DFT results

Task: estimate the r2SCAN+rVV10 result for ordered Ta0.5Nb0.5Te2 (P1, #1).
Answer: resistivity–mean free path product along the worst axis 95.1 ×10⁻¹⁶ Ω m²